At the vdW-DF-cx level, Al5As4P in No. 160 (biaxially strained by +0.5% in the (0001) plane) shows a hole mass (harmonic mean over directions) of 0.259 m_e, an energy relative to the unstrained cell of 0.587 meV/atom and a mean in-plane stress, positive in tension of 0.804 GPa.
At the r2SCAN level, α-PbO2-type SnO2 in Pbcn (at 6 GPa) (remark: doubtful) shows a hole mass (harmonic mean over directions) of 1.621 m_e.
At the r2SCAN+rVV10 level, 1T-hafnium diselenide shows a hole mass (harmonic mean over directions) of 0.323 m_e.
At the LDA level, a 2D form of germanium selenide shows a hole mass (harmonic mean over directions) of 0.103 m_e.
At the PBE level, Mg2STe in No. 123 (remark: doubtful) shows a hole mass (harmonic mean over directions) of 0.359 m_e.
According to PBEsol, high tridymite (silica) (biaxially strained by -2.4% in the (0001) plane) (remark: doubtful) has a hole mass (harmonic mean over directions) of 1.384 m_e.
According to PBE, cubic perovskite rubidium cadmium fluoride (remark: doubtful) has a hole mass (harmonic mean over directions) of 1.071 m_e.
According to PBEsol, MgPbSeTe in No. 160 has a hole mass (harmonic mean over directions) of 0.274 m_e.
According to LDA, Cs3NbO8 in I-42m (remark: doubtful) has a hole mass (harmonic mean over directions) of 4.845 m_e.
According to PBE, Ca4Nb2O9 in P-3m1 (remark: doubtful) has a hole mass (harmonic mean over directions) of 1.779 m_e.
At the PBEsol level, BaCaO6Ti2 in No. 38 shows a hole mass (harmonic mean over directions) of 1.221 m_e.
At the PBE level, Al2GaInO6 in No. 146 (biaxially strained by -1.6% in the (0001) plane) (remark: doubtful) shows a hole mass (harmonic mean over directions) of 2.093 m_e.
According to rev-vdW-DF2, GeO2Sn in No. 8 has a hole mass (harmonic mean over directions) of 1.097 m_e.
At the LDA level, Ga8S3Se3Te2 in No. 8 shows a hole mass (harmonic mean over directions) of 0.312 m_e.
At the PBE+D3(BJ) level, beta-zirconium nitride iodide ((0001) biaxial strain, ε∥ = -1.5%, ε⊥ = 0) shows a hole mass (harmonic mean over directions) of 0.542 m_e, an energy relative to the unstrained cell of 6.999 meV/atom and a mean in-plane stress, positive in tension of -3.667 GPa.
According to mBJ, MnO4Si in No. 65 (remark: not the ground state) has a hole mass (harmonic mean over directions) of 2.087 m_e and a largest spin moment on one atom of 2.556 μB.